LDA gives orthorhombic Fe2PtNi9 (Cmmm, #65) a density of states within about 0.4 eV of the Fermi level of 1.113 states/eV per atom, a spin polarisation near the Fermi level of -47.62 % and a largest spin moment on one atom of 2.713 μB.
GGA-PBE predicts that a neutral Al vacancy (V_Al) in trigonal Ga2AlBi3 (P3m1, #156) (24-atom supercell) (remark: doubtful) has a density of states within about 0.4 eV of the Fermi level of 0.363 states/eV per atom.
GGA-PBEsol gives AlB2-type HfB2 (P6/mmm) a density of states within about 0.4 eV of the Fermi level of 0.089 states/eV per atom.
GGA-PBE predicts that substitutional Sc on the Ti site (Sc_Ti) in rhombohedral TiCoNiSi3 (R3m, #160) (biaxially strained by -1% in the ordered crystal's own (0001) plane, 1 out of 4) has a density of states within about 0.4 eV of the Fermi level of 0.446 states/eV per atom.
r²SCAN predicts that a neutral B interstitial in YRh2 (Fd-3m) (24-atom cell) has a density of states within about 0.4 eV of the Fermi level of 0.649 states/eV per atom.
SCAN predicts that IrSn2 (Fm-3m) has a density of states within about 0.4 eV of the Fermi level of 0.405 states/eV per atom.
TPSS predicts that substitutional W on the Na site (W_Na) in tetragonal NaFeAs (sodium iron arsenide) (P4/nmm, #129) (1 out of 8) has a density of states within about 0.4 eV of the Fermi level of 0.692 states/eV per atom, a net spin moment of the cell of 0.005 μB and a largest spin moment on one atom of 2.051 μB.
RPBE predicts that orthorhombic TaNbRu5Co (Immm, #71) has a density of states within about 0.4 eV of the Fermi level of 1.125 states/eV per atom.